DFT results

Within MACE-MPA-0 (machine-learned potential), a neutral silver-on-chromium antisite in Cr$_{4}$AgZnS$_{8}$ (space group #119) (28-atom cell, from the pure elements) is found to have a formation enthalpy of 2.85 eV. Carbon on the germanium site (site 3 of 12) in Ge$_{3}$Si (space group #6) (1 in 24) was studied in GFN1-xTB (tight binding), where its calculated E$_{LUMO}$ − E$_{HOMO}$ equals 0.000 eV. A sheet of Sb$_{2}$SeTe$_{2}$ (space group #10) (3 layers) was studied in HSE06+D3, where its average nearest-neighbor distance ⟨d$_{NN}$⟩ equals 2.881 Å, its out-of-plane distance between the outermost atoms equals 27.84 Å and its mean interlayer distance equals 10.18 Å. Within PBEsol, manganese on the cobalt site in CoAg (space group #166) (1 in 16) is found to have an electronic density of states near the Fermi level (within about 0.4 eV) of 1.060 states/eV per atom, a spin polarization around the Fermi energy of -72.41 %, a total spin magnetic moment of the cell of 28.85 μB and a largest local spin magnetic moment μ$_{spin}$ of 3.611 μB. TaRuCu$_{2}$ (space group #139) was studied in r²SCAN, where its electronic density of states near the Fermi level (within about 0.4 eV) equals 0.361 states/eV per atom. Within r2SCAN+rVV10, a neutral nickel-site vacancy in NiTeO$_{4}$ (space group #74) (24-atom cell) (remark: not the ground state) is found to have a total spin magnetic moment of the cell of 4 μB and a largest local spin magnetic moment μ$_{spin}$ of 1.668 μB. HfGa$_{2}$ (space group #65) was studied in TM, where its electronic density of states near the Fermi level (within about 0.2 eV) equals 0.310 states/eV per atom. Within HSE06, antimony on the zirconium site in Pb$_{2}$ZrTiO$_{6}$ (PZT 50/50) (space group #8) (1 in 4) is found to have a calculated largest spacing between adjacent energy levels near the Fermi level of 2.922 eV and a calculated E$_{LUMO}$ − E$_{HOMO}$ of 0.000 eV. the (1 0 0) IrBiS surface (space group #29) (9.2 Å film) was studied in HSE06, where its calculated minimum direct energy gap equals 0.491 eV. Ru$_{2}$Al$_{3}$ (space group #139) was studied in rev-vdW-DF2, where its electronic density of states near the Fermi level (within about 0.4 eV) equals 0.331 states/eV per atom. Within r²SCAN, the (11$\bar{2}$0) AgAsO$_{3}$ surface (space group #148) (9.8 Å film) is found to have an electron affinity χ of 5.12 eV. Zirconium on the hafnium site (6-fold site) in Hf$_{3}$Ni$_{4}$Si$_{4}$ (space group #71) (1 in 9) was studied in r²SCAN, where its a equals 3.828 Å, its b lattice parameter equals 6.338 Å, its unit cell dimension c equals 12.58 Å, its average distance from the dopant site to its 6 nearest neighbors equals 2.721 Å and its ΔV/V (per-atom volumes) equals 0.235 %. A (110) film of In$_{2}$PSb (about 9 Å thick) was studied in TM, where its electron affinity χ equals 3.89 eV. A (001) film of Ti$_{5}$O$_{2}$ (about 8 Å thick, with Hf for the outermost Ti) was studied in r²SCAN, where its electronic density of states near the Fermi level (within about 0.2 eV) equals 0.776 states/eV per atom. A neutral tantalum-site vacancy (next to 12 Fe, 1 Ga and 3 Nb) in Ta$_{2}$NbFe$_{8}$Ga (space group #156) (36-atom cell) was studied in TASK (remark: doubtful), where its electronic density of states near the Fermi level (within about 0.4 eV) equals 0.915 states/eV per atom, its spin polarization around the Fermi energy equals 2.51 % and its largest local spin magnetic moment μ$_{spin}$ equals 2.620 μB. HfTiS4 (space group P21/m) was studied in r2SCAN+D3(BJ), where its a equals 8.378 Å, its b lattice parameter equals 3.529 Å and its unit cell dimension c equals 8.443 Å.